Simulation summary

We ran DFT-PBE on LiTaO3 [R-3c] and found that its crystal density is 7.202 g/cm3, its average nearest-neighbor distance is 1.990 Å, its length of lattice vector a is 5.224 Å, its c-axis lattice parameter is 13.81 Å and its mean Ta-site bond distance (CN = 6) is 1.997 Å. As measured, it has a = 5.22, c = 13.763 Å (trigonal). As measured, LiTaO3 (trigonal, R3c) has a density of 7.45 g/cm³ (single crystal, 298 K).

When tetragonal RbGaF4 [I-4m2] (on the lattice of CsGaF4) is calculated with DFT-PBE (remark: without LO-TO splitting), the maximum zone-center phonon frequency (no LO-TO splitting) is 585 1/cm.